Computed values

Q: What does DFT (r2SCAN) give for PtCuAl3 in P21/m, monoclinic?
A: The Bader volume averaged over Pt sites is 33.9 Å3, the Bader volume averaged over Cu sites is 17.2 Å3 and the Bader volume averaged over Al sites is 8.5 Å3.

Task: estimate the DFT (r2SCAN) result for orthorhombic aluminum tungstate.
Answer: computed direct band gap 5.08 eV and computed band-gap energy (incl. SOC) 4.98 eV